r2SCAN gives CuGaHg2SSe2Te [No. 1] a mean distance from Se to its 4 nearest neighbours of 2.571 Å.
PET-MAD-S 1.6 (machine-learned potential) gives Bi2O2S [No. 58] (-0.5% strain applied along the [001] axis) a volume of 17.9 Å³ per atom.
r2SCAN gives SrMg2O3 [Immm] (on the lattice of BaMg2O3) a theoretical smallest direct gap of 3.676 eV.
PBEsol predicts that LuSc3N2O3 [Cm] (remark: doubtful) has a hole mass (harmonic mean over directions) of 3.051 m_e.
r2SCAN predicts that CsBaIrH6 [F-43m] (remark: without LO-TO splitting) has a highest zone-center phonon of 2005 cm⁻¹.
PBEsol+DMFT predicts that intermetallic Nb4W3Mo2 [No. 164] has a largest lasting moment of a d shell in the paramagnet of 0.072 μB, a largest instantaneous moment of a d shell of 1.736 μB and a mass enhancement of the quasiparticles of 1.053.
r2SCAN gives AgAlSe2SiTe2 [No. 5] a highest zone-centre vibration of the computed cell of 388.0 cm⁻¹ and an energy of mixing from AgAlSiTe4 and AgAlSiSe4 in the I-4 structure of 12.64 meV/atom.
r2SCAN predicts that indium gallium aluminum nitride (InGaAl3N5) [No. 44] (remark: without LO-TO splitting) has a highest zone-center phonon of 802 cm⁻¹.
SevenNet-l3i5+D3(BJ) (machine-learned potential) gives intermetallic CsRbLiBi [No. 11] (remark: doubtful: it relaxed to a cell whose proportions differ from the given one's by over 8%) an elastic Debye temperature of 121.2 K.
rVV10 predicts that 1T-NbS2 [P-3m1] has a volume of 19.9 Å³ per atom.
HSE06 predicts that MoCo2Au2 [P-3m1] has a density of states within about 0.2 eV of the Fermi level of 0.417 states/eV per atom, a spin polarisation near the Fermi level of 2.62 % and a largest spin moment on one atom of 2.043 μB.
r2SCAN predicts that Ga6NPSb4 [Pmm2] has a formation energy of -0.16 eV per atom.
r2SCAN+rVV10 gives Cu4GeHg2S8Si [No. 6] an electron effective mass of 0.14 electron masses.
PBEsol gives NaCl-type LaO (+3% biaxial strain parallel to (001)) a phonon-limited resistivity at 300 K of 18.6 μΩ cm. Experiment gives unstrained LaO (NaCl type, Fm-3m) a resistivity of 270 μΩ cm (300 K).
r2SCAN predicts that intermetallic W3Ir5 [No. 38] has a formation energy of -0.32 eV per atom.
PBE0 gives sodium iridium telluride (NaIrTe2) [No. 194] (-0.75% biaxial strain parallel to (0001)) (remark: without LO-TO splitting) a highest zone-center phonon of 196 cm⁻¹.
LDA predicts that HfZrGe [P4/nmm] has a formation energy of -0.66 eV per atom.
TM gives ScLaAl2Si2 [P-3m1] a density of states within about 0.2 eV of the Fermi level of 0.307 states/eV per atom.
PBEsol predicts that As4Ga4InN [No. 160] has a lowest optical phonon at the zone centre (negative if imaginary) of 39.11 cm⁻¹.
r2SCAN gives yttrium aluminum indium nitride (Y3Al2InN6) [No. 12] an electron effective mass of 0.47 electron masses.
HSE06 predicts that vanadium oxide (V2O5) [No. 9] has a theoretical band gap of 2.81 eV. As measured, V2O5 (Pmmn) has a band gap of 2.23 eV.
optB88-vdW gives hafnium zirconium nickel boride (HfZrNi4B4) [No. 65] (applied [001]–[010] shear of +3.6%) a density of states within about 0.2 eV of the Fermi level of 0.549 states/eV per atom.
r2SCAN gives intermetallic Nb2TaMo [No. 47] a volume of 17.3 Å³ per atom.
GFN1-xTB (tight binding) gives B4N2PAs [P3m1] a volume of 9.4 Å³ per atom.